Calculated properties

- (0001) face of beta-Si₃N₄ carrying 6.0 NH₂ sites and 6.0 NH sites per nm², band of the symmetric N-H stretch of weakly hydrogen-bonded NH2 bonded to Si (2 modes per cell) at the reacting site after the step N-MoF5* + N2H4 → N-MoF4(NHNH2)* + HF (earlier: MoF6 binds at N-H and loses F as HF; one surface proton had also moved), supercell cross-section 1.5 nm²: r²SCAN+rVV10 (remark: not checked against measurements; the product may have lower forms) infrared intensity (per cell, field normal to the surface) 3.5 km/mol
- hydroxylated (0001) surface of α-Al₂O₃ at a bridging OH coverage of 15.3 nm⁻², band of the skeletal bend at Al bonded to six O (mixed with the antisymmetric Al-O stretch of O bonded to two Al and Hf; skeletal bend at Hf bonded to six O; one mode per cell) at the reacting site after the step O-H* + Hf(OMe)4 → O-Hf(OMe)3* + MeOH, supercell cross-section 1.4 nm²: PBEsol (remark: not checked against measurements; the product may have lower forms; less sure, as it couples to atoms that were held) infrared intensity (per cell, field normal to the surface) 42 km/mol
- Si(100)-(2×1), with one NH2 and one H on each dimer, and every NH2 on the same side of the row, band of the rock of CH3 bonded to Si (the highest in wavenumber of 3 such; 3 modes per cell) at the reacting site after the step N-H* + SiMe3(NMe2) → N-SiMe3* + HNMe2, 1.2 nm² cell: rev-vdW-DF2 (remark: not checked against measurements; the product may have lower forms) infrared intensity (per cell, field normal to the surface) 34 km/mol
- otherwise H-passivated (110) surface of Ge, band of the antisymmetric deformation of SiH3 bonded to Si (2 modes per cell) at the reacting site after the step Si2H6(g) → Si2H5* + H* (at two bonded surface atoms (bare Ge and bare Ge)), supercell cross-section 1.4 nm²: r²SCAN+rVV10 (remark: not checked against measurements; this method's intensities are noisy on Si and Ge, and weak ones by twofold or more; the product may have lower forms) infrared intensity (per cell, field normal to the surface) 49 km/mol
- a-SiO₂ surface at a coverage of 4.1 OH/nm², band of the Si-O stretch of OH bonded to Si (mixed with the motion of the slab's own bonds; 2 modes per cell) at the reacting site after the step O-H* + Si(nPr)(OMe)3 → O-Si(nPr)(OMe)2* + MeOH, supercell cross-section 1.5 nm²: PBEsol (remark: not checked against measurements; one small patch, and a learned potential made the glass; the product may have lower forms; less sure, as it couples to atoms that were held; rough, from few k-points) infrared intensity (per cell, summed over both in-plane directions) 480 km/mol
- hydroxylated bixbyite In2O3(111), with 3.4 bridging OH per nm², band of the bend of OH bonded to three In (the lower in wavenumber of 2 such; one mode per cell) at the reacting site before the step O-H* + MoO2Cl2 → O-MoO2Cl* + HCl, 1.8 nm² cell: PBEsol (remark: not checked against measurements; rough, from few k-points) infrared intensity (per cell, summed over both in-plane directions) 110 km/mol
- hydroxylated monoclinic HfO2(001), with 7.6 bridging OH per nm², band of the bend of OH bonded to two Hf (the highest in wavenumber of 5 such; one mode per cell) at the reacting site after the step O-H* + HfCl4 → O-HfCl3* + HCl, 1.1 nm² cell: r²SCAN+rVV10 (remark: not checked against measurements; the product may have lower forms) infrared intensity (per cell, field normal to the surface) 0.1 km/mol
- hydroxylated (010) face of β-phase Ga₂O₃ with singly coordinated OH at 5.8 nm⁻² and bridging OH at 5.8 nm⁻², band of the O-H stretch of weakly hydrogen-bonded OH bonded to Ga (2 modes per cell), supercell cross-section 1.4 nm²: PBEsol (remark: not checked against measurements; rough, from few k-points) infrared intensity (per cell, summed over both in-plane directions) 230 km/mol
- Si₀.₅Ge₀.₅(100)-(2×1) with the single dangling bond of every dimer atom passivated by H, band of the symmetric C-H stretch of CH3 bonded to Si (3 modes per cell) at the reacting site after the step Si-H* + SiMe3(NMe2) → Si-SiMe3* + HNMe2, supercell cross-section 1.2 nm²: rev-vdW-DF2 (remark: not checked against measurements; one random arrangement of the alloy; the product may have lower forms) infrared intensity (per cell, field normal to the surface) 4.9 km/mol
- pristine Ru(0001) slab, band of the rock of NH2 bonded to N and Ru (mixed with the twist of NH2 bonded to N and Ru; one mode per cell) at the reacting site after the step N2H4 → NHNH2* + H* (N2H4 dissociates at a bond to H), supercell cross-section 1.0 nm²: PBEsol (remark: not checked against measurements; the product may have lower forms) infrared intensity (per cell, field normal to the surface) 0.0 km/mol
- diamond(111), with one H on each top C atom, band of the rock of CH3 bonded to Si (the lower in wavenumber of 2 such; 2 modes per cell) at the reacting site after the step C-H* + SiMe3(NMe2) → C-SiMe3* + HNMe2, 0.9 nm² cell: PBEsol (remark: not checked against measurements; the product may have lower forms) infrared intensity (per cell, field normal to the surface) 0.0 km/mol